{"compound": "cubic ordered Sc0.75In0.25N", "space_group": "Pm-3m", "system": "under 1.5 GPa pressure", "method": "DFT-LDA", "computed bandgap [eV]": 0.4}
{"compound": "monoclinic O6 Sr1 W2", "space_group": "C2/m", "system": "-1.5% equibiaxial strain in (001), other strain components zero", "method": "HSE06 hybrid DFT", "computed bandgap [eV]": 2.5}